Relaxed structures from a DFT study of CF4 adsorbed on hydroxylated monoclinic HfO2(001), with 7.6 bridging OH per nm²

They can include metastable forms and reference structures, such as a clean host or a free molecule. Learned potentials proposed many of the starting structures, and made any amorphous part.

A slab (CF4H16Hf32O72), relaxed in r2SCAN+rVV10 with the first 36 atoms held:
125
Lattice="10.179 0 0 0 10.3684 0 0 0 28" pbc="T T F"
H 3.292 1.962 5
H 8.381 1.962 5.001
H 3.289 7.146 5
H 8.379 7.145 5
O 3.831 1.323 5.473
O 8.92 1.323 5.473
O 3.829 6.508 5.472
O 8.919 6.507 5.472
H 0.565 0.193 5.641
H 5.654 0.192 5.641
H 0.564 5.377 5.64
H 5.653 5.374 5.643
O 4.339 3.885 5.775
O 9.429 3.885 5.775
O 4.34 9.069 5.774
O 9.429 9.069 5.774
O 1.188 0.791 6.1
O 6.277 0.791 6.099
O 1.187 5.975 6.099
O 6.276 5.973 6.1
Hf 2.993 4.966 6.691
Hf 8.083 4.966 6.691
Hf 2.994 10.15 6.691
Hf 8.083 10.15 6.691
Hf 5.069 2.405 6.925
Hf 10.159 2.406 6.925
Hf 5.069 7.59 6.924
Hf 10.158 7.59 6.924
O 1.733 3.438 7.218
O 6.823 3.437 7.218
O 1.733 8.621 7.218
O 6.823 8.621 7.218
O 3.591 1.225 8.029
O 8.681 1.225 8.029
O 3.591 6.409 8.028
O 8.681 6.409 8.028
O 4.034 3.887 8.313
O 9.123 3.887 8.313
O 4.033 9.071 8.313
O 9.123 9.072 8.312
O 0.816 1.643 8.834
O 5.905 1.642 8.833
O 0.815 6.827 8.834
O 5.905 6.826 8.834
Hf 2.463 2.772 9.203
Hf 7.552 2.771 9.202
Hf 2.462 7.956 9.203
Hf 7.552 7.955 9.202
Hf 4.699 0.218 9.655
Hf 9.79 0.218 9.656
Hf 4.699 5.402 9.655
Hf 9.789 5.402 9.655
O 1.296 4.257 9.949
O 6.385 4.256 9.949
O 1.297 9.441 9.95
O 6.386 9.441 9.947
O 3.129 1.327 10.597
O 8.219 1.327 10.597
O 3.129 6.512 10.598
O 8.219 6.511 10.597
O 3.621 3.84 10.878
O 8.71 3.839 10.878
O 3.622 9.024 10.88
O 8.712 9.023 10.878
O 0.363 0.906 11.533
O 5.453 0.907 11.531
O 0.363 6.091 11.532
O 5.452 6.09 11.532
Hf 2.055 4.949 11.821
Hf 7.144 4.949 11.82
Hf 2.056 10.134 11.823
Hf 7.143 10.131 11.82
Hf 4.287 2.399 12.273
Hf 9.374 2.399 12.273
Hf 4.286 7.583 12.274
Hf 9.379 7.585 12.273
O 0.854 3.513 12.628
O 5.946 3.514 12.63
O 0.861 8.695 12.631
O 5.949 8.691 12.625
O 2.712 1.283 13.171
O 7.797 1.28 13.171
O 2.71 6.467 13.173
O 7.804 6.465 13.17
O 3.17 3.948 13.439
O 8.259 3.946 13.441
O 3.174 9.135 13.449
O 8.261 9.13 13.44
O 4.999 1.756 14.265
O 10.084 1.758 14.267
O 5.003 6.934 14.268
O 10.092 6.941 14.273
Hf 1.673 2.761 14.542
Hf 6.765 2.761 14.544
Hf 1.678 7.948 14.549
Hf 6.767 7.941 14.54
Hf 3.743 0.221 14.801
Hf 8.834 0.214 14.79
Hf 3.745 5.397 14.792
Hf 8.836 5.399 14.791
O 0.478 4.397 15.344
O 5.567 4.394 15.347
O 0.478 9.584 15.339
O 5.567 9.57 15.329
O 2.368 1.285 15.709
O 7.491 1.298 15.721
O 2.402 6.48 15.721
O 7.488 6.477 15.718
H 1.099 5.001 15.8
H 6.188 4.998 15.801
H 1.099 10.204 15.776
H 6.187 10.166 15.795
O 2.918 3.844 15.996
O 8.005 3.852 15.999
O 2.918 9.038 16.008
O 8.003 9.035 15.997
H 3.454 3.206 16.473
H 8.545 3.208 16.464
H 3.453 8.386 16.465
H 8.531 8.39 16.473
F 4.917 1.58 17.316
F 6.283 0.224 18.312
C 5.685 1.393 18.403
F 6.572 2.363 18.475
F 4.908 1.418 19.472

A slab (CF4H16Hf32O72), relaxed in r2SCAN+rVV10 with the first 36 atoms held:
125
Lattice="10.179 0 0 0 10.3684 0 0 0 28" pbc="T T F"
H 3.292 1.962 5
H 8.381 1.962 5.001
H 3.289 7.146 5
H 8.379 7.145 5
O 3.831 1.323 5.473
O 8.92 1.323 5.473
O 3.829 6.508 5.472
O 8.919 6.507 5.472
H 0.565 0.193 5.641
H 5.654 0.192 5.641
H 0.564 5.377 5.64
H 5.653 5.374 5.643
O 4.339 3.885 5.775
O 9.429 3.885 5.775
O 4.34 9.069 5.774
O 9.429 9.069 5.774
O 1.188 0.791 6.1
O 6.277 0.791 6.099
O 1.187 5.975 6.099
O 6.276 5.973 6.1
Hf 2.993 4.966 6.691
Hf 8.083 4.966 6.691
Hf 2.994 10.15 6.691
Hf 8.083 10.15 6.691
Hf 5.069 2.405 6.925
Hf 10.159 2.406 6.925
Hf 5.069 7.59 6.924
Hf 10.158 7.59 6.924
O 1.733 3.438 7.218
O 6.823 3.437 7.218
O 1.733 8.621 7.218
O 6.823 8.621 7.218
O 3.591 1.225 8.029
O 8.681 1.225 8.029
O 3.591 6.409 8.028
O 8.681 6.409 8.028
O 4.034 3.887 8.312
O 9.123 3.887 8.312
O 4.035 9.072 8.311
O 9.123 9.072 8.312
O 0.814 1.646 8.837
O 5.905 1.642 8.834
O 0.814 6.829 8.836
O 5.904 6.827 8.834
Hf 2.463 2.771 9.203
Hf 7.552 2.771 9.202
Hf 2.463 7.956 9.202
Hf 7.552 7.956 9.202
Hf 4.7 0.217 9.656
Hf 9.789 0.217 9.656
Hf 4.699 5.402 9.655
Hf 9.789 5.401 9.655
O 1.299 4.26 9.945
O 6.386 4.256 9.948
O 1.301 9.448 9.942
O 6.386 9.442 9.949
O 3.13 1.327 10.599
O 8.219 1.327 10.599
O 3.129 6.511 10.596
O 8.219 6.511 10.596
O 3.623 3.838 10.878
O 8.712 3.837 10.876
O 3.624 9.023 10.876
O 8.711 9.024 10.877
O 0.359 0.899 11.538
O 5.452 0.906 11.535
O 0.359 6.082 11.535
O 5.453 6.09 11.531
Hf 2.055 4.946 11.819
Hf 7.144 4.947 11.819
Hf 2.056 10.132 11.819
Hf 7.146 10.133 11.822
Hf 4.287 2.399 12.276
Hf 9.376 2.4 12.274
Hf 4.29 7.585 12.272
Hf 9.377 7.584 12.27
O 0.864 3.501 12.621
O 5.945 3.512 12.631
O 0.87 8.678 12.607
O 5.95 8.694 12.628
O 2.709 1.281 13.175
O 7.8 1.282 13.175
O 2.716 6.463 13.168
O 7.798 6.466 13.169
O 3.172 3.946 13.442
O 8.261 3.947 13.436
O 3.176 9.132 13.438
O 8.265 9.134 13.442
O 4.997 1.758 14.275
O 10.084 1.766 14.279
O 5.002 6.941 14.271
O 10.089 6.946 14.263
Hf 1.675 2.764 14.546
Hf 6.767 2.763 14.547
Hf 1.682 7.939 14.53
Hf 6.768 7.949 14.545
Hf 3.741 0.216 14.794
Hf 8.834 0.221 14.797
Hf 3.749 5.398 14.792
Hf 8.835 5.404 14.784
O 0.49 4.42 15.31
O 5.571 4.398 15.346
O 0.489 9.575 15.288
O 5.567 9.583 15.34
O 2.393 1.294 15.724
O 7.48 1.297 15.723
O 2.398 6.475 15.715
O 7.491 6.484 15.718
H 1.107 5.032 15.761
H 6.192 5.004 15.8
H 1.096 10.171 15.77
H 6.186 10.192 15.793
O 2.917 3.849 16
O 8.014 3.855 15.992
O 2.91 9.032 15.996
O 8.009 9.039 16.001
H 3.456 3.202 16.461
H 8.561 3.218 16.457
H 3.443 8.387 16.467
H 8.538 8.389 16.469
F 0.21 2.643 17.628
F 10.038 0.511 17.744
C 0.282 1.577 18.421
F 1.525 1.393 18.808
F 9.682 1.761 19.471

A slab (CF4H16Hf32O72), relaxed in r2SCAN+rVV10 with the first 36 atoms held:
125
Lattice="10.179 0 0 0 10.3684 0 0 0 28" pbc="T T F"
H 3.292 1.962 5
H 8.381 1.962 5.001
H 3.289 7.146 5
H 8.379 7.145 5
O 3.831 1.323 5.473
O 8.92 1.323 5.473
O 3.829 6.508 5.472
O 8.919 6.507 5.472
H 0.565 0.193 5.641
H 5.654 0.192 5.641
H 0.564 5.377 5.64
H 5.653 5.374 5.643
O 4.339 3.885 5.775
O 9.429 3.885 5.775
O 4.34 9.069 5.774
O 9.429 9.069 5.774
O 1.188 0.791 6.1
O 6.277 0.791 6.099
O 1.187 5.975 6.099
O 6.276 5.973 6.1
Hf 2.993 4.966 6.691
Hf 8.083 4.966 6.691
Hf 2.994 10.15 6.691
Hf 8.083 10.15 6.691
Hf 5.069 2.405 6.925
Hf 10.159 2.406 6.925
Hf 5.069 7.59 6.924
Hf 10.158 7.59 6.924
O 1.733 3.438 7.218
O 6.823 3.437 7.218
O 1.733 8.621 7.218
O 6.823 8.621 7.218
O 3.591 1.225 8.029
O 8.681 1.225 8.029
O 3.591 6.409 8.028
O 8.681 6.409 8.028
O 4.034 3.887 8.313
O 9.123 3.887 8.312
O 4.034 9.071 8.312
O 9.123 9.071 8.313
O 0.815 1.643 8.834
O 5.905 1.642 8.834
O 0.815 6.827 8.834
O 5.904 6.827 8.834
Hf 2.463 2.771 9.203
Hf 7.552 2.772 9.203
Hf 2.463 7.955 9.202
Hf 7.552 7.955 9.203
Hf 4.7 0.217 9.656
Hf 9.789 0.218 9.655
Hf 4.699 5.402 9.655
Hf 9.789 5.402 9.655
O 1.296 4.257 9.948
O 6.386 4.257 9.948
O 1.298 9.442 9.947
O 6.387 9.441 9.949
O 3.13 1.327 10.597
O 8.219 1.327 10.597
O 3.13 6.511 10.597
O 8.219 6.511 10.597
O 3.621 3.839 10.878
O 8.711 3.839 10.877
O 3.623 9.023 10.878
O 8.712 9.024 10.88
O 0.363 0.905 11.531
O 5.453 0.905 11.534
O 0.362 6.09 11.532
O 5.453 6.09 11.532
Hf 2.055 4.949 11.82
Hf 7.145 4.949 11.82
Hf 2.055 10.131 11.819
Hf 7.146 10.133 11.823
Hf 4.286 2.399 12.273
Hf 9.377 2.399 12.273
Hf 4.29 7.585 12.274
Hf 9.377 7.584 12.274
O 0.858 3.512 12.629
O 5.945 3.512 12.627
O 0.861 8.69 12.624
O 5.952 8.694 12.63
O 2.708 1.28 13.171
O 7.802 1.283 13.171
O 2.715 6.465 13.17
O 7.8 6.467 13.172
O 3.17 3.946 13.441
O 8.26 3.948 13.438
O 3.173 9.13 13.439
O 8.265 9.135 13.447
O 4.995 1.758 14.267
O 10.089 1.757 14.265
O 5.003 6.942 14.273
O 10.092 6.936 14.269
Hf 1.676 2.761 14.543
Hf 6.764 2.761 14.541
Hf 1.68 7.941 14.541
Hf 6.769 7.947 14.549
Hf 3.746 0.213 14.79
Hf 8.834 0.22 14.8
Hf 3.748 5.398 14.791
Hf 8.836 5.397 14.791
O 0.48 4.396 15.343
O 5.57 4.397 15.342
O 0.482 9.574 15.327
O 5.57 9.585 15.339
O 2.4 1.293 15.719
O 7.46 1.283 15.71
O 2.399 6.475 15.718
O 7.492 6.479 15.72
H 1.102 5.003 15.794
H 6.191 5.002 15.797
H 1.102 10.176 15.786
H 6.192 10.206 15.775
O 2.918 3.848 15.997
O 8.01 3.842 15.993
O 2.918 9.032 15.996
O 8.012 9.036 16.006
H 3.454 3.203 16.465
H 8.546 3.203 16.469
H 3.45 8.388 16.468
H 8.551 8.384 16.461
F 10.012 1.596 17.321
F 1.162 0.195 18.303
C 0.594 1.378 18.408
F 1.505 2.324 18.492
F 9.994 1.409 19.475

A slab (CF4H16Hf32O72), relaxed in r2SCAN+rVV10 with the first 36 atoms held:
125
Lattice="10.179 0 0 0 10.3684 0 0 0 28" pbc="T T F"
H 3.292 1.962 5
H 8.381 1.962 5.001
H 3.289 7.146 5
H 8.379 7.145 5
O 3.831 1.323 5.473
O 8.92 1.323 5.473
O 3.829 6.508 5.472
O 8.919 6.507 5.472
H 0.565 0.193 5.641
H 5.654 0.192 5.641
H 0.564 5.377 5.64
H 5.653 5.374 5.643
O 4.339 3.885 5.775
O 9.429 3.885 5.775
O 4.34 9.069 5.774
O 9.429 9.069 5.774
O 1.188 0.791 6.1
O 6.277 0.791 6.099
O 1.187 5.975 6.099
O 6.276 5.973 6.1
Hf 2.993 4.966 6.691
Hf 8.083 4.966 6.691
Hf 2.994 10.15 6.691
Hf 8.083 10.15 6.691
Hf 5.069 2.405 6.925
Hf 10.159 2.406 6.925
Hf 5.069 7.59 6.924
Hf 10.158 7.59 6.924
O 1.733 3.438 7.218
O 6.823 3.437 7.218
O 1.733 8.621 7.218
O 6.823 8.621 7.218
O 3.591 1.225 8.029
O 8.681 1.225 8.029
O 3.591 6.409 8.028
O 8.681 6.409 8.028
O 4.034 3.887 8.312
O 9.123 3.887 8.312
O 4.035 9.072 8.311
O 9.123 9.072 8.312
O 0.814 1.646 8.837
O 5.905 1.642 8.834
O 0.814 6.829 8.836
O 5.905 6.826 8.834
Hf 2.463 2.771 9.203
Hf 7.552 2.771 9.202
Hf 2.463 7.956 9.202
Hf 7.552 7.956 9.202
Hf 4.7 0.217 9.656
Hf 9.789 0.217 9.656
Hf 4.699 5.402 9.655
Hf 9.789 5.401 9.655
O 1.299 4.26 9.945
O 6.386 4.256 9.948
O 1.301 9.448 9.942
O 6.386 9.441 9.949
O 3.13 1.327 10.599
O 8.219 1.327 10.599
O 3.129 6.511 10.596
O 8.219 6.511 10.596
O 3.623 3.838 10.878
O 8.712 3.838 10.876
O 3.624 9.023 10.876
O 8.712 9.024 10.877
O 0.359 0.899 11.538
O 5.453 0.906 11.534
O 0.359 6.082 11.535
O 5.453 6.09 11.531
Hf 2.055 4.947 11.819
Hf 7.144 4.947 11.819
Hf 2.057 10.132 11.819
Hf 7.146 10.133 11.822
Hf 4.287 2.4 12.276
Hf 9.376 2.4 12.274
Hf 4.29 7.585 12.272
Hf 9.377 7.584 12.27
O 0.864 3.5 12.621
O 5.946 3.512 12.631
O 0.87 8.678 12.607
O 5.95 8.695 12.628
O 2.709 1.281 13.175
O 7.801 1.282 13.175
O 2.716 6.463 13.168
O 7.798 6.466 13.169
O 3.172 3.946 13.442
O 8.261 3.947 13.436
O 3.176 9.132 13.438
O 8.265 9.134 13.442
O 4.998 1.758 14.275
O 10.085 1.766 14.279
O 5.002 6.941 14.271
O 10.089 6.946 14.263
Hf 1.675 2.764 14.545
Hf 6.767 2.763 14.547
Hf 1.682 7.939 14.531
Hf 6.768 7.949 14.545
Hf 3.742 0.216 14.794
Hf 8.834 0.221 14.797
Hf 3.749 5.398 14.792
Hf 8.835 5.404 14.784
O 0.49 4.42 15.309
O 5.572 4.399 15.346
O 0.489 9.575 15.289
O 5.567 9.583 15.341
O 2.393 1.294 15.724
O 7.48 1.298 15.723
O 2.398 6.475 15.715
O 7.49 6.484 15.718
H 1.108 5.033 15.761
H 6.192 5.005 15.799
H 1.096 10.171 15.771
H 6.187 10.192 15.793
O 2.917 3.849 16
O 8.015 3.855 15.992
O 2.91 9.032 15.996
O 8.01 9.039 16.001
H 3.456 3.202 16.461
H 8.562 3.218 16.457
H 3.442 8.387 16.467
H 8.539 8.389 16.469
F 0.222 2.648 17.628
F 10.061 0.515 17.747
C 0.301 1.584 18.422
F 1.546 1.407 18.807
F 9.703 1.765 19.473
